Calculated properties

We ran DFT-r2SCAN on BeAuHf in P63/mmc and found that its average volume per atom is 16.0 Å³ per atom.
When Nb5B8F2 in Immm is calculated with DFT-r2SCAN, the average volume per atom is 10.3 Å³ per atom.
When TaTiCa2N4 in R-3m is calculated with DFT-r2SCAN, the average volume per atom is 11.8 Å³ per atom.
When Nowotny–Juza ZnLiN is calculated with a fit to the RPA's screening (on r2SCAN's bands), the screening wavenumber is 1.36 Å⁻¹.
We ran DFT-r2SCAN on TiBH in P63/mmc and found that its average volume per atom is 7.8 Å³ per atom.
We ran a learned potential, harmonic, on a structure that the potential relaxed and DFT didn't on ZrPbBa2O6 in P4/mbm and found that its lowest Γ-point optical phonon frequency from a machine-learned potential (negative if imaginary) is 52 cm-1, its highest Γ-point phonon frequency without LO-TO splitting (machine-learning potential) is 788 cm-1, its lowest vibrational wavenumber among modes that double the unit cell (machine-learned force field, negative when imaginary) is 53 cm-1, its frequency of the most unstable phonon mode with a machine-learned interatomic potential (negative, or 0 if all modes are stable) is 0 cm-1, its upper limit of the phonon spectrum predicted by an ML potential is 789 cm-1 and its ⟨ω_ph⟩ (ML potential) is 275 cm-1.
We ran r2SCAN, from the Fermi surface on Nb9Ca3Ba5O27 in R3 and found that its mean intraband plasma frequency is 3.64 eV.
We ran DFT-r2SCAN on ordered Mg0.25Cd0.75 in Imm2 and found that its volumetric mass density is 7.06 g/cm3, its cohesive energy is 1.27 eV per atom and its N(E_F) is 0.30 per eV per atom.